compound, symmetry, functional, energy relative to the fcc structure [meV/atom]
hexagonal xenon, "P6_3/mmc, no. 194", PET-OMAD-S+D3(BJ) (machine-learned potential), 0.56
hexagonal krypton, "P6_3/mmc, no. 194", PET-MAD-S 1.6+D3(BJ) (machine-learned potential), -0.34